At the MACE-MPA-0 (machine-learned potential) level, Hf2TiRu4Al in No. 47 shows a modulus of rigidity (Hill average) of 109.7 GPa, a Hill-averaged Young's modulus of 280.6 GPa, a max. Γ phonon freq. (computed cell) of 287.7 cm-1, a Hf3Ru4Al–Ti3Ru4Al mixing energy (Pmmm endmembers as reference) of 21.41 meV/atom, a Poisson's ratio (Hill) of 0.279 and a longitudinal wave velocity of the polycrystalline aggregate of 5.664 km/s. At the PET-MAD-S 1.6 (machine-learned potential) level, Ti6GaN in R-3 shows a modulus of rigidity (Hill average) of 44.16 GPa, a Hill-averaged Young's modulus of 118.2 GPa, a C11 of 201.7 GPa, a C12 of 97.06 GPa, a C13 of 69.60 GPa and a C33 of 219.7 GPa.